Simulation summary

When N-substituted SiGe (F-43m, Si-site dopant fraction 6.25%, dopant concentration 1.5×10²¹ cm⁻³) (ordered alloy supercell, periodic charge-neutral doping, pristine r2SCAN lattice constants, SOC not included) is calculated with LAK on r²SCAN geometries (remark: not checked against measurements), the theoretical mean height above the valence band edge of the majority-spin impurity band in the forbidden gap is 0.69 eV, the theoretical offset from the valence band maximum to the bottom of the majority-spin in-gap dopant band is 0.18 eV, the theoretical majority-spin in-gap impurity band maximum above the valence band edge is 0.86 eV, the occupancy of the majority-spin in-gap impurity band is 68 %, the degree of localisation on N of the majority-spin impurity band in the gap is 14 % and the degree of localisation of the majority-spin in-gap impurity band on the atoms neighbouring N is 40 %.
We ran TASK on r²SCAN geometries on β-Ga2O3 (C2/m) with Ta on 2.5% of the Ga sites (9.5×10²⁰ cm⁻³) (periodic array of neutral dopants, site beside 6 O, at the undoped r2SCAN lattice, no spin-orbit coupling) (remark: not checked against measurements) and found that its theoretical mean height above the valence band edge of the majority-spin impurity band in the forbidden gap is 3.65 eV, its theoretical offset from the valence band maximum to the bottom of the majority-spin in-gap dopant band is 3.64 eV, its theoretical majority-spin in-gap impurity band maximum above the valence band edge is 3.66 eV, its occupancy of the majority-spin in-gap impurity band is 100 %, its degree of localisation on Ta of the majority-spin impurity band in the gap is 78 % and its degree of localisation of the majority-spin in-gap impurity band on the atoms neighbouring Ta is 10 %.
We ran HSE06 on r²SCAN geometries on diamond (space group Fd-3m) doped with 1.56 at.% substitutional nitrogen on carbon sites (2.8×10²¹ atoms/cm³) (periodically repeated neutral impurity with 3m point symmetry, at the pure host's r2SCAN lattice constants, SOC not included) (remark: not checked against measurements) and found that its theoretical mean height above the valence band edge of the majority-spin impurity band in the forbidden gap is 2.40 eV, its theoretical offset from the valence band maximum to the bottom of the majority-spin in-gap dopant band is 2.00 eV, its theoretical majority-spin in-gap impurity band maximum above the valence band edge is 2.54 eV, its occupancy of the majority-spin in-gap impurity band is 100 %, its degree of localisation on N of the majority-spin impurity band in the gap is 27 % and its degree of localisation of the majority-spin in-gap impurity band on the atoms neighbouring N is 48 %.
When 2H-MoS2 (P63/mmc) doped on the S site to Br/(Br + S) = 6.25% (2.3×10²¹ cm⁻³) (layered bulk, periodic dopants (q = 0), undoped r2SCAN+rVV10 cell, w/o SOC) is calculated with LAK on r²SCAN+rVV10 geometries (remark: not checked against measurements; its carriers are neither clearly free nor bound), the theoretical mean height above the valence band edge of the majority-spin impurity band in the forbidden gap is 0.86 eV, the theoretical offset from the valence band maximum to the bottom of the majority-spin in-gap dopant band is 0.45 eV, the theoretical majority-spin in-gap impurity band maximum above the valence band edge is 1.36 eV, the occupancy of the majority-spin in-gap impurity band is 78 %, the degree of localisation on Br of the majority-spin impurity band in the gap is 10 % and the degree of localisation of the majority-spin in-gap impurity band on the atoms neighbouring Br is 74 %.
We ran LAK on r²SCAN+rVV10 geometries on S-site-doped 2H-WS2 (P63/mmc) with an atomic ratio Br/(S + Br) of 1% (3.7×10²⁰ cm⁻³) (layered bulk, periodic dopants (q = 0), undoped r2SCAN+rVV10 cell, w/o SOC) (remark: not checked against measurements; its carriers are neither clearly free nor bound) and found that its theoretical mean height above the valence band edge of the majority-spin impurity band in the forbidden gap is 1.15 eV, its theoretical offset from the valence band maximum to the bottom of the majority-spin in-gap dopant band is 1.07 eV, its theoretical majority-spin in-gap impurity band maximum above the valence band edge is 1.19 eV, its occupancy of the majority-spin in-gap impurity band is 48 %, its degree of localisation on Br of the majority-spin impurity band in the gap is 7 % and its degree of localisation of the majority-spin in-gap impurity band on the atoms neighbouring Br is 49 %.